Calculations on interstitial Cu in monoclinic HfO2 (P21/c) (net spin 0 μB at charge +1 and 1 μB at charge 0) with HISS (remark: one charge is never the lowest (negative U); such values missed their lab check) yield a vertical photoionization energy (electron release from charge 0) of 2.18 eV.